| Formula | Space group | System | Theory | Remark | Substitution energy [eV] |
|---|---|---|---|---|---|
| orthorhombic As3Ca2Cu4Ge | C222 | point defect Sb(As) (4-fold site), 1 of 9 replaced | DFT-r2SCAN | - | 0.43 |
| cubic Li3Tl | Fm-3m | point defect Ge(Tl), 1 of 8 replaced | r²SCAN+SOC | doubtful: it includes the strain energy of another functional's geometry | -0.28 |